Simulation summary

Al₂ZrO₅ in Cmcm by mBJ → directionally averaged hole effective mass (harmonic mean) 1.481 m_e
Ga₄C₃ in R-3m by PBEsol (remark: doubtful: the gap is so narrow that the bands may be inverted) → directionally averaged hole effective mass (harmonic mean) 0.365 m_e